* KTaO3(100)/tetragonal BaTiO3(100) heterojunction: r2SCAN+rVV10 with HSE06 band edges band offset VBM(KTaO3) − VBM(BaTiO3) -0.809 eV, band offset CBM(KTaO3) − CBM(BaTiO3) -0.664 eV
* NaI(100)/ZnTe(110) heterojunction: r2SCAN+rVV10 with HSE06 band edges band offset VBM(NaI) − VBM(ZnTe) -1.30 eV, band offset CBM(NaI) − CBM(ZnTe) 1.14 eV